First-principles data

GGA-PBEsol gives rhombohedral Sc₄Ir₂Pt (space group No. 166) an elastic constant C33 of 193.6 GPa, an elastic constant C44 of 64.24 GPa, a VRH Poisson's ratio of 0.322, a longitudinal wave velocity of the polycrystalline aggregate of 4.630 km s⁻¹, a transverse acoustic velocity v_T in polycrystalline form of 2.371 km s⁻¹ and an elastic Debye temperature θ_D of 299.6 K. HSE gives hexagonal TiIrGe (space group No. 187) (uniaxially strained by +1.5% along [0001]) a volume per atom of 14.9 A^3/atom. r²SCAN predicts that rock-salt BaO (-1.2% (001) biaxial strain) has an E(ε) − E(0) of 2.885 meV/atom and a half-trace of the in-plane stress tensor (compression negative) of -1.872 GPa. r²SCAN predicts that tetragonal ordered Cd₀.₈Zn₀.₂Te (space group No. 119) has a lowest q = 0 optical phonon frequency ν_opt (minus sign if imaginary) of 30.10 cm⁻¹, an average lattice thermal conductivity at 300 K of 4.152 W/(m K), a κ_L (⊥ c, 300 K) of 4.498 W/(m K) and a directionally averaged lattice thermal conductivity at 300 K without isotope scattering of 4.211 W/(m K). r²SCAN gives tetragonal La₂CdO₂ (space group No. 139) a compression modulus of 57 GPa. HSE predicts that Y2SiTe (space group I41/amd) has a density of states within about 0.2 eV of the Fermi energy of 0.086 states/eV per atom. PET-MAD-S 1.6 (machine-learned potential) gives monoclinic Fr₂CuAgS₃O (space group No. 8) (remark: doubtful: it relaxed to a cell whose proportions differ from the given one's by over 8%) a volume per atom of 33.8 A^3/atom. PET-OMat-S (machine-learned potential) predicts that hexagonal RbCdP (space group No. 187) has an elastic constant C44 of 9.70 GPa, a VRH Poisson's ratio of 0.239, a longitudinal wave velocity of the polycrystalline aggregate of 3.505 km s⁻¹, a transverse acoustic velocity v_T in polycrystalline form of 2.052 km s⁻¹ and an elastic Debye temperature θ_D of 215.0 K. GGA-PBEsol gives K2LiIrCl6 (space group I4/m) an elastic constant C33 of 34.73 GPa, an elastic constant C44 of 7.80 GPa, a VRH Poisson's ratio of 0.341, a longitudinal wave velocity of the polycrystalline aggregate of 3.360 km s⁻¹, a transverse acoustic velocity v_T in polycrystalline form of 1.651 km s⁻¹ and an elastic Debye temperature θ_D of 194.8 K. GGA-PBEsol gives tetragonal BAl₄As₅ (space group No. 82) a theoretical band gap of 1.15 eV. GGA-PBEsol gives rhombohedral LaAuGa₂ (space group No. 166) (-3% (0001) biaxial strain) a lowest q = 0 optical phonon frequency ν_opt (minus sign if imaginary) of 78.16 cm⁻¹. PET-OMAD-S (machine-learned potential) gives rhombohedral ordered Hg₀.₄Zn₀.₆S₀.₂Se₀.₈ (space group No. 160) (remark: without LO-TO splitting) a highest optical phonon frequency at Γ of 307 cm⁻¹.